Computed values

r2SCAN+rVV10 run on Si DB with two Si and one O nearest neighbours near the interface of Si(001)/SiO2/HfO2:La, 0.5 Å into the Si from interface 1, the upper (001) face of Si against SiO2, total charge 0, reaction: Si• + H2 → Si-H + H (remark: one path at one site in one model; may include a change elsewhere in the stack; the same calculation in HSE06 missed its lab check) finished: reaction energy for infinitely separated reactants and products = 0.99 eV
RPBE run on •Si≡Si_2Ge defect in the near-interface region of nitrided SiO2 on Si-lattice-matched strained Si0.75Ge0.25(110), 0.6 Å into the Si0.75Ge0.25 from interface 1, total charge 0, reaction: Si• + H2 → Si-H + H (remark: one path at one site in one model; the same calculation in HSE06 missed its lab check) finished: reaction energy for infinitely separated reactants and products = 1.32 eV